Calculated properties

[r²SCAN+rVV10] ZnSn4Sb5 in R3m: theoretical Eg (with SOC) = 0.00 eV
[r2SCAN] Na4Yb2GeP4 in Cc: theoretical Eg (with SOC) = 0.00 eV
[r2SCAN] NbMnCoIr in Pmmm: theoretical Eg (with SOC) = 0.00 eV
[r2SCAN] Fe2Pt3Rh in Cmmm: theoretical Eg (with SOC) = 0.00 eV